crystal & space group & case & functional & remark & result \\
\hline
AgIn3As2S2 & P-4m2 & (001) surface, ending in half a plane of Ag over S, from the bulk band edges & r2SCAN+rVV10 & - & electron affinity (EA) 5.24 eV \\
beta-Si3N4 & P63/m & C on Si's site next to a vacancy of Si & HSE & some electrons of C_Si–v_Si(-6) may be the host's own; C_Si–v_Si(-6) may not be converged; C_Si–v_Si can rearrange into a lower defect & total spin moment for q = -6 0 Bohr magnetons \\